DFT results

## Mg2Pb2P3As [C2]
PET-MAD-S 1.6 (machine-learned potential) results
E_form: -0.2 eV per atom